Pb on Hf's site in monoclinic HfO2 in P21/c (charge -1, spin 1/2, about C1 symmetry, nucleus: O with 3 Hf at 2.08 to 2.21 Å and 1 Pb at 2.40 Å, 2.4 Å from the atom with the most spin) was studied in DD-PBE0 on HSE06 geometries (remark: this charge is never the stable one), where its Fermi contact hyperfine coupling a_iso of ¹⁷O equals -42.3 MHz, its uniaxial hyperfine constant b of the oxygen-17 nucleus (A∥ = a + 2b) equals -8.59 MHz, its ¹⁷O quadrupole coupling constant equals -1.22 MHz and its Voronoi spin population of the atom equals 0.060 electrons.
The C–Sr complex (C_O–Sr_Zr) in monoclinic zirconium(IV) oxide (charge +1, spin 1/2, on the O site with 3 Zr at a mean 2.09 Å, about C1 symmetry, nucleus: O with 4 Zr at 2.13 to 2.28 Å, 3.09 Å from the atom with the most spin) was studied in r2SCAN on HSE06 geometries (remark: this charge is never the stable one; in a test radical the isotropic part was over 25% off the all-electron value), where its Fermi contact hyperfine coupling a_iso of ¹⁷O equals -7.51 MHz and its uniaxial hyperfine constant b of the oxygen-17 nucleus (A∥ = a + 2b) equals -4.55 MHz.
Within PBEsol on HSE06 geometries, the Ca–Ge complex (Ca_Al–Ge_Al) in α-aluminum(III) oxide (charge -1, spin 1/2, about C3 symmetry, nucleus: O with 2 Al at 1.82 to 1.84 Å, 1 Ge at 2.02 Å and 1 Ca at 2.29 Å, 2.02 Å from the atom with the most spin, mean of 3 alike) (remark: this charge is never the stable one) is found to have a Fermi contact hyperfine coupling a_iso of ¹⁷O of -60.6 MHz, a uniaxial hyperfine constant b of the oxygen-17 nucleus (A∥ = a + 2b) of -10.3 MHz, a ¹⁷O quadrupole coupling constant of 3.75 MHz and a Voronoi spin population of the atom of 0.066 electrons.
The Ti–Zn complex (Ti_Ga–Zn_Ga) in β-gallium sesquioxide in C2/m (charge +1, spin 1/2, on the Ga site with 4 O at a mean 1.84 Å and the Ga site with 6 O at a mean 2.00 Å, about C1 symmetry, nucleus: O with 3 Ga at 1.87 to 2.01 Å, 2.43 Å from the atom with the most spin) was studied in DD-PBE0 on HSE06 geometries, where its Fermi contact hyperfine coupling a_iso of ¹⁷O equals -48.1 MHz, its uniaxial hyperfine constant b of the oxygen-17 nucleus (A∥ = a + 2b) equals -35.7 MHz, its ¹⁷O quadrupole coupling constant equals 1.62 MHz and its Voronoi spin population of the atom equals 0.209 electrons.
The F–Zr complex (F_O–Zr_La) in A-type lanthanum sesquioxide (charge +1, spin 1/2, on the O site with 6 La at a mean 2.73 Å, about C1 symmetry, nucleus: O with 1 Zr at 2.16 Å and 3 La at 2.49 to 2.64 Å, 2.16 Å from the atom with the most spin) was studied in r2SCAN on HSE06 geometries (remark: in a test radical the isotropic part was over 25% off the all-electron value), where its Fermi contact hyperfine coupling a_iso of ¹⁷O equals -14.2 MHz and its uniaxial hyperfine constant b of the oxygen-17 nucleus (A∥ = a + 2b) equals -1.72 MHz.
Na on Mg's site next to a vacancy of O in MgO in Fm-3m (charge 0, spin 1/2, about C4v symmetry, nucleus: O with 6 Mg at 2.09 to 2.13 Å, 2.09 Å from the atom with the most spin, mean of 4 alike) was studied in HSE, where its Fermi contact hyperfine coupling a_iso of ¹⁷O equals -17.8 MHz, its uniaxial hyperfine constant b of the oxygen-17 nucleus (A∥ = a + 2b) equals -3.29 MHz, its Voronoi spin population of the atom equals 0.022 electrons, its net s-electron spin within the atom's projector augmented-wave sphere equals 0.002 electrons and its p-orbital spin population in the atom's PAW sphere equals 0.015 electrons.
Within HSE, the La–vacancy complex (La_Zr–Va_O) in ZrSiO4 (zirconium(IV) silicate) in I4_1/amd (charge +2, spin 1/2, about C1 symmetry, nucleus: O with 1 Si at 1.65 Å and 2 Zr at 2.12 to 2.88 Å, with the most spin) (remark: the defect's images may have set the spin's place) is found to have a Fermi contact hyperfine coupling a_iso of ¹⁷O of -55.3 MHz, a uniaxial hyperfine constant b of the oxygen-17 nucleus (A∥ = a + 2b) of -94.2 MHz, a ¹⁷O quadrupole coupling constant of -9.73 MHz, an EFG asymmetry (Vxx − Vyy)/Vzz of 0.75, a Voronoi spin population of the atom of 0.581 electrons and a net s-electron spin within the atom's projector augmented-wave sphere of 0.011 electrons.
The Si–Ti complex (Si_Hf–Ti_Hf) in hafnon (hafnium(IV) silicate) (charge -1, spin 1/2, about Cs symmetry, nucleus: O with 2 Si at 1.64 to 1.69 Å, 2.84 Å from the atom with the most spin) was studied in PBEsol on HSE06 geometries, where its Fermi contact hyperfine coupling a_iso of ¹⁷O equals -13.3 MHz, its uniaxial hyperfine constant b of the oxygen-17 nucleus (A∥ = a + 2b) equals -2.77 MHz, its ¹⁷O quadrupole coupling constant equals -7.11 MHz and its Voronoi spin population of the atom equals 0.025 electrons.
Within HSE, a substitutional Tc impurity at the Ti site (Tc_Ti) in tetragonal strontium titanium trioxide in I4/mcm (charge +1, spin 1, about C1 symmetry, nucleus: O with 1 Tc at 1.93 Å, 1 Ti at 2.04 Å and 2 Sr at 2.69 Å, 1.93 Å from the atom with the most spin) (remark: some of the distortion may be the host's own) is found to have a Fermi contact hyperfine coupling a_iso of ¹⁷O of -0.93 MHz, a uniaxial hyperfine constant b of the oxygen-17 nucleus (A∥ = a + 2b) of -6.28 MHz, a ¹⁷O quadrupole coupling constant of -2.46 MHz, an EFG asymmetry (Vxx − Vyy)/Vzz of 0.82, a Voronoi spin population of the atom of 0.060 electrons and a p-orbital spin population in the atom's PAW sphere of 0.035 electrons.
The B–P complex (B_Si–P_Si) in sinoite (disilicon dinitride oxide) (charge -1, spin 1/2, about C1 symmetry, nucleus: O with 1 Si at 1.63 Å and 1 P at 1.65 Å, 1.65 Å from the atom with the most spin) was studied in PBEsol on HSE06 geometries (remark: this charge is never the stable one), where its Fermi contact hyperfine coupling a_iso of ¹⁷O equals -124 MHz, its uniaxial hyperfine constant b of the oxygen-17 nucleus (A∥ = a + 2b) equals -13.9 MHz, its ¹⁷O quadrupole coupling constant equals -6.77 MHz and its Voronoi spin population of the atom equals 0.109 electrons.
The Mg–vacancy complex (Mg_Ti–Va_O) in rutile titanium(IV) oxide (charge -1, spin 1/2, about C1 symmetry, nucleus: O with 2 Ti at 1.83 to 1.97 Å and 1 Mg at 1.97 Å, 1.97 Å from the atom with the most spin) was studied in r2SCAN on HSE06 geometries (remark: in a test radical the isotropic part was over 25% off the all-electron value), where its Fermi contact hyperfine coupling a_iso of ¹⁷O equals 2.47 MHz and its uniaxial hyperfine constant b of the oxygen-17 nucleus (A∥ = a + 2b) equals -0.24 MHz.
Within PBEsol on HSE06 geometries, the N–Na complex (N_O–Na_i) in α-quartz silicon(IV) oxide in P3_221 (charge -1, spin 1/2, about C1 symmetry, nucleus: O with 2 Si at 1.63 Å, 4.08 Å from the atom with the most spin) (remark: this charge is never the stable one) is found to have a Fermi contact hyperfine coupling a_iso of ¹⁷O of -16.2 MHz, a uniaxial hyperfine constant b of the oxygen-17 nucleus (A∥ = a + 2b) of -0.61 MHz, a ¹⁷O quadrupole coupling constant of -5.13 MHz and a Voronoi spin population of the atom of 0.021 electrons.
The La–W complex (La_Hf–W_Hf) in HfZrO4 (hafnium zirconate) in Pc (polar orthorhombic phase, Hf and Zr in alternate (001) planes, charge -1, spin 1, about C1 symmetry, nucleus: O with 2 Zr at 2.08 to 2.34 Å, 1 W at 2.12 Å, 1 Hf at 2.21 Å and 1 O at 2.39 Å, 2.12 Å from the atom with the most spin) was studied in HSE, where its Fermi contact hyperfine coupling a_iso of ¹⁷O equals 1.00 MHz, its uniaxial hyperfine constant b of the oxygen-17 nucleus (A∥ = a + 2b) equals 2.33 MHz, its ¹⁷O quadrupole coupling constant equals -2.85 MHz, its EFG asymmetry (Vxx − Vyy)/Vzz equals 0.55, its Voronoi spin population of the atom equals 0.046 electrons and its p-orbital spin population in the atom's PAW sphere equals 0.008 electrons.
A substitutional Y impurity at the Ge site (Y_Ge) in α-quartz germanium(IV) oxide (charge +1, spin 1, about C1 symmetry, nucleus: O with 1 Ge at 1.78 Å, with the most spin) was studied in PBEsol on HSE06 geometries (remark: a lower, rearranged state exists; the ground state is unsure), where its Fermi contact hyperfine coupling a_iso of ¹⁷O equals -11.1 MHz, its uniaxial hyperfine constant b of the oxygen-17 nucleus (A∥ = a + 2b) equals -50.2 MHz, its ¹⁷O quadrupole coupling constant equals -9.69 MHz and its Voronoi spin population of the atom equals 0.942 electrons.
The S–vacancy complex (S_O–Va_Zn) in wurtzite zinc monoxide (charge -1, spin 1/2, about Cs symmetry, nucleus: O with 4 Zn at 1.96 to 1.98 Å, 3.48 Å from the atom with the most spin, mean of 2 alike) was studied in HSE (remark: this charge is never the stable one), where its Fermi contact hyperfine coupling a_iso of ¹⁷O equals -2.52 MHz, its uniaxial hyperfine constant b of the oxygen-17 nucleus (A∥ = a + 2b) equals -2.71 MHz, its ¹⁷O quadrupole coupling constant equals -0.48 MHz, its EFG asymmetry (Vxx − Vyy)/Vzz equals 0.16, its Voronoi spin population of the atom equals 0.015 electrons and its p-orbital spin population in the atom's PAW sphere equals 0.013 electrons.
Within HSE, the N–H complex (N_O–H_i) in cubic yttrium sesquioxide in Ia-3 (charge -1, spin 1/2, about C1 symmetry, nucleus: O with 4 Y at 2.21 to 2.28 Å, 4.42 Å from the atom with the most spin) (remark: this charge is never the stable one) is found to have a Fermi contact hyperfine coupling a_iso of ¹⁷O of -15.0 MHz, a uniaxial hyperfine constant b of the oxygen-17 nucleus (A∥ = a + 2b) of -3.47 MHz, a ¹⁷O quadrupole coupling constant of -0.90 MHz, an EFG asymmetry (Vxx − Vyy)/Vzz of 0.87, a Voronoi spin population of the atom of 0.066 electrons and a net s-electron spin within the atom's projector augmented-wave sphere of 0.002 electrons.